1. rhombohedral BaF6V (R-3, No. 148): r²SCAN largest single-site spin moment (m_max) 0.804 μB
2. cubic TaZn7 (Fm-3m, No. 225): GGA-PBEsol V/N 14.6 Å3/atom
3. C14H6Br2O2 (P-1): optB86b-vdW calculated smallest direct gap 1.241 eV
4. hexagonal In2Pt6SbSn (P-6m2, No. 187): GGA-PBEsol average DOS within approximately ±0.2 eV of the Fermi level 0.451 states/eV per atom
5. trigonal CsCuF6Sc (P312, No. 149): GGA-PBEsol average DOS within approximately ±0.2 eV of the Fermi level 0.611 states/eV per atom, spin polarization near EF -100 %, largest single-site spin moment (m_max) 0.744 μB
6. tetragonal Si2W3 (P4/mbm, No. 127), (001) in-plane biaxial strain of +2%, no out-of-plane cell relaxation: r²SCAN average DOS within approximately ±0.2 eV of the Fermi level 0.489 states/eV per atom, energy relative to the unstrained structure 20.72 meV per atom, mean in-plane stress (negative in compression) 10.96 GPa
7. americium oxybromide, two-dimensional (2D) nanosheet: GGA-PBEsol cell parameter a 3.859 Å, average nearest-neighbor distance 2.577 Å, thickness t measured between outermost atomic centres 5.645 Å, d_min(O–first shell) 2.282 Å, maximum first-shell O–neighbour separation r_max 2.282 Å
8. trigonal ordered WSe0.25Te1.75 (P3m1, No. 156): r²SCAN+rVV10 (remark: doubtful) harmonic average of the effective mass of holes over crystal directions 1.280 m_e
9. Ba3Be3As2PH3 (R3): PET-OMAD-S (machine-learned potential) V/N 17.5 Å3/atom
10. orthorhombic Ga2HfRu (Cmcm, No. 63): GGA-PBEsol V/N 16.0 Å3/atom
11. trigonal Cd3Rh2 (P-3m1, No. 164): MACE-MPA-0 (machine-learned potential) (remark: without LO-TO splitting) highest optical phonon frequency at Γ 187 cm⁻¹
12. Ru7Ga3 (C2/m): GGA-PBEsol (remark: without LO-TO splitting) highest optical phonon frequency at Γ 266 cm⁻¹
13. CoNi12Ga3 (P4/mmm): GGA-PBEsol average DOS within approximately ±0.4 eV of the Fermi level 1.055 states/eV per atom, spin polarization near EF -36.45 %, largest single-site spin moment (m_max) 1.784 μB
14. cubic Li2MgSi (F-43m, No. 216): HSE calculated band gap Eg 0.48 eV
15. trigonal Br7Nb3Te (P3m1, No. 156), at the lattice parameters of Nb3TeI7: TASK calculated band gap Eg 1.12 eV
16. orthorhombic Ba4O8SbY (Cmmm, No. 65): r²SCAN formation energy -2.97 eV atom⁻¹
17. tetragonal GaNi5Se2 (I4/mmm, No. 139), biaxially strained by -3% in the (001) plane: DFT-LDA average DOS within approximately ±0.2 eV of the Fermi level 0.485 states/eV per atom
18. tetragonal Nb5Se4 (I4/m, No. 87): r²SCAN V/N 18.9 Å3/atom
19. orthorhombic Bi2NaO12Ti4Tl (Amm2, No. 38): mBEEF calculated smallest direct gap 2.524 eV
20. monoclinic titanium orthosilicate (P2_1, No. 4), at the lattice parameters of SiGeO4: r²SCAN calculated smallest direct gap 4.151 eV
21. monoclinic ordered In0.6Ga0.4P0.4Sb0.6 (C2, No. 5): PET-MAD-S 1.6 (machine-learned potential) formation energy -0.28 eV atom⁻¹
22. Rh2NiCu5 (C2/m): PET-OMat-S (machine-learned potential) softest optical mode frequency at q = 0 (negative if unstable) -88.95 cm⁻¹
23. Mo2SSe3 (P-1): r²SCAN+rVV10 E − E(Pm ordering) 0.708 meV per atom
24. CuRuBr6 (C2/m): HSE magnetic moment 0.37 Bohr magnetons per atom